Simulation summary

1. BaAgAuF6 (C2), under +2.25% shear between [001] and [010]: HSE06 calculated minimum vertical band gap 2.731 eV, energy relative to the unstrained structure -0.044 meV/atom, shearing stress (τ) -0.017 GPa